Calculated properties

Compound & Space group & System & Functional & Remark & Result & expt. \\
\hline
Sr$_{2}$Pd$_{2}$Ag & P4/mbm, #127 & (100) surface plane, 14.8 Å thick layer & WC & doubtful: it includes the strain energy of another functional's geometry & surface energy γ 0.97 J m-2 & - \\
Zr$_{8}$NO$_{2}$ & P$\bar{3}$m1, #164 & (10$\bar{1}$0) surface plane, 11.7 Å thick layer & r²SCAN & - & mean nearest-neighbor separation 2.115 Å; slab thickness between the outermost nuclei 9.970 Å; min. internuclear distance 2.080 Å & - \\
Y3ScO6 & R-3 & Ni substituting for Sc (site 1 of 2), 1 in 4 & DD-r2SCANH & doubtful & calculated widest gap in the density of states around E$_{F}$ 5.024 eV & - \\
ordered NaCl$_{0.8}$Br$_{0.2}$ & C2/m, #12 & - & r²SCAN & - & formation energy per atom -2.05 eV atom⁻¹ & - \\
W$_{2}$Si & Fddd, #70 & (010) surface plane, 6.3 Å thick layer & N12 & - & DOS near E$_{F}$ (about ±0.2 eV) 0.798 states/eV per atom & - \\
ZrTe$_{2}$ & R$\bar{3}$m, #166 & 2D sheet, N = 4 layers & rVV10 & doubtful & vacuum work function 5.01 eV & - \\
SrAsH & R3m, #160 & - & GW (G₀W₀@PBEsol) & - & calculated widest gap in the density of states around E$_{F}$ 1.247 eV; calculated electronic gap between occupied and empty levels 1.247 eV & - \\
CsAgSnCl6 & P312 & (11-20) surface, 10.2 Å film & r²SCAN & - & E$_{vac}$ − E$_{CBM}$ 4.74 eV & - \\
Mo$_{2}$RuAl$_{5}$ & P4/mmm, #123 & neutral Al$_{Mo}$ (next to 12 Al), supercell of 32 atoms & TPSS & - & DOS near E$_{F}$ (about ±0.4 eV) 0.659 states/eV per atom & - \\
Zn$_{3}$Cd$_{3}$S$_{4}$Se$_{2}$ & P1, #1 & - & GGA-PBEsol & - & effective mass of electrons 0.11 mₑ & - \\
CdHgZnS$_{3}$ & P2$_{1}$, #4 & Sn$_{Hg}$, 1 out of 6 & SG4 & doubtful: it includes the strain energy of another functional's geometry & energy of substitution 0.28 eV & - \\
Mg2NbPd3 & P4/mmm & - & GGA-PBEsol & - & DOS near E$_{F}$ (about ±0.2 eV) 0.417 states/eV per atom; polycrystalline shear modulus in the Voigt-Reuss-Hill approximation 59.50 GPa; VRH-averaged elastic modulus E 155.1 GPa; elastic stiffness constant C$_{11}$ 223.1 GPa; elastic stiffness constant C$_{12}$ 71.37 GPa; elastic stiffness constant C$_{13}$ 110.1 GPa & - \\
Rb$_{2}$BaSn$_{2}$Se$_{4}$ & C2/m, #12 & P$_{Se}$ (6-fold site), 1 out of 12 & PET-MAD-S 1.6 (machine-learned potential) & - & energy of substitution 1.77 eV & - \\
ordered CdS$_{0.5}$Se$_{0.5}$ & R3m, #160 & neutral V$_{Cd}$ (site 2 of 8), supercell of 48 atoms & r²SCAN & doubtful & M$_{tot}$ per cell 0.230 μ_B; maximum site-projected spin moment 0.078 μ_B & - \\
Fe$_{7}$Co & I4/mmm, #139 & (100) surface plane, 9.9 Å thick layer & GGA-PBEsol & - & magnetization M 2.36 μB/atom & - \\
La$_{2}$NiPdZn & Cm, #8 & - & HSE12 & - & calculated band gap E$_{g}$ 0.00 eV & - \\
LaYSbBi & R3m, #160 & Zr$_{La}$, 25% Zr substitution & GGA-PBEsol & - & DOS near E$_{F}$ (about ±0.4 eV) 0.305 states/eV per atom & - \\
La$_{3}$CBi & Pm$\bar{3}$m, #221 & - & MACE-MPA-0 (machine-learned potential) & - & V/N 27.6 Å^3/atom & - \\
Pd$_{4}$Cu$_{5}$ & I4/mmm, #139 & (110) surface plane, 11.3 Å thick layer & r2SCAN+D3(BJ) & - & DOS near E$_{F}$ (about ±0.2 eV) 0.525 states/eV per atom & - \\
Ti & R$\bar{3}$m, #166 & (11$\bar{2}$0) surface plane, 7.2 Å thick layer & HSE12s & - & calculated band gap E$_{g}$ 0.00 eV & bulk Ti (P63/mmc): band gap = 0 eV (a metal, no gap) \\
Li$_{8}$Pb$_{3}$ & C2/m, #12 & - & OFR2 & doubtful: it includes the strain energy of another functional's geometry & formation energy per atom -0.36 eV atom⁻¹ & - \\
L21 GdPd$_{2}$In & - & (110) surface plane, 4.8 Å thick layer & HSE & - & spin polarisation near the Fermi level 13.46 %; maximum site-projected spin moment 7.090 μ_B & - \\
ordered NiZr$_{0.625}$Ti$_{0.375}$ & I4/mmm, #139 & - & BEEF-vdW & doubtful: the cells may be in different spin or electronic states, so their differences needn't come from the stated change & DOS near E$_{F}$ (about ±0.4 eV) 1.172 states/eV per atom & - \\
double perovskite Ca$_{2}$FeOsO$_{6}$ & - & - & HISS & doubtful: the run may have ended in a false, metastable or unconverged electronic or spin state & magnetization M 0.60 μB/atom & - \\
WCoGe & P$\bar{6}$2m, #189 & (10$\bar{1}$0) surface plane, 10.4 Å thick layer & GGA-PBEsol & doubtful: the cells may differ in a second way, such as a distortion that only some of them made, so their differences needn't come from the stated change & magnetization M 0.07 μB/atom & - \\
LaCoPdSb2 & P4/nmm & (110) surface, 6.8 Å film & r²SCAN & - & surface energy γ 1.03 J m-2 & - \\
Zr2PtGe2 & P4/mbm & neutral Pt vacancy, 30-atom cell, from the pure elements & GGA-PBEsol & - & defect formation energy 2.54 eV & - \\
Mn3Al3Si2Ge & Fmm2 & - & TM & doubtful: the cell isn't fully relaxed & V/N 12.1 Å^3/atom & - \\
KTlSe$_{2}$ & I4/mcm, #140 & (100) surface plane, 12.0 Å thick layer & r2SCAN+D3(BJ)-ATM & - & calculated E$_{g}$^dir 1.600 eV & - \\
Pd$_{2}$Au$_{3}$CuSn$_{6}$ & C2/m, #12 & (110) surface plane, 12.3 Å thick layer & GGA-PBEsol & - & DOS near E$_{F}$ (about ±0.2 eV) 0.457 states/eV per atom & - \\
KSnFI$_{2}$ & P2$_{1}$/m, #11 & - & SevenNet-0+D3(BJ) (machine-learned potential) & doubtful: it relaxed to a cell whose proportions differ from the given one's by over 8% & polycrystalline shear modulus in the Voigt-Reuss-Hill approximation 5.80 GPa; VRH-averaged elastic modulus E 14.96 GPa; Poisson's ratio (Voigt–Reuss–Hill average) 0.289 & - \\
Fe$_{12}$Ir$_{2}$AlSn & P2/m, #10 & - & TM & - & magnetization M 1.98 μB/atom & - \\